Simulation summary

compound	symmetry	theory	⟨V$_{Bader}$⟩(Ba) [Å3]	⟨V$_{Bader}$⟩(Pd) [Å3]	⟨V$_{Bader}$⟩(Zn) [Å3]
BaPd3Zn2	P6/mmm	r2SCAN	24.6	20.5	13.8